compound & space group & theory & lowest optical-branch frequency at the BZ center (negative for an imaginary mode) [cm⁻¹] \\
\hline
CaMg2Cd3 & P4/mmm & HSE06 & 64.41 \\